α-cristobalite SiO2(101) with 4.9 single silanols per nm², band of the O-H stretch of OH bonded to Si (one mode per cell) at the reacting site after the step O-SiMe3* + AlCl3 → O-AlCl2* + SiMe3Cl (earlier: SiMe3(NMe2) binds at O-H and loses NMe2 as HNMe2), 1.6 nm² cell
functional: rev-vdW-DF2
remark: the product may have lower forms
mean bond length ⟨r⟩ of the stretching bonds: 0.974 Å

amorphous InGaZnO<sub>4</sub> with 6.9 OH/nm², band of the Al-O stretch of OH bonded to Al and In (mixed with the symmetric Al-C stretch of CH3 bonded to Al; 2 modes per cell) at the reacting site after the step O-H* + AlMe3 → O-AlMe2* + CH4, cell covering 1.2 square nanometres
functional: r2SCAN+rVV10
remark: one small patch, and a learned potential made the glass; the product may have lower forms
mean bond length ⟨r⟩ of the stretching bonds: 1.857 Å
bond-projected interatomic force constant in Cartesian coordinates: 8.8 eV/Å²
contribution of the assigned motion to the band: 37 %

(0001)-oriented β-Si<sub>3</sub>N<sub>4</sub> with 6.0 NH<sub>2</sub> and 6.0 NH surface species per nm², band of the Si-N stretch of NH2 bonded to Si (mixed with the antisymmetric Si-N stretch of NH bonded to two Si; 3 modes per cell) at the reacting site after the step N-H* + N-Hf(NH2)3* → (N)2Hf(NH2)2* + NH3 (earlier: HfCl4 binds at N-H and loses Cl as HCl, then NH3 replaces the grafted group's Cl with NH2, releasing HCl (three times)), cell covering 1.5 square nanometres
functional: DFT (PBEsol)
remark: the product may have lower forms
mean bond length ⟨r⟩ of the stretching bonds: 1.723 Å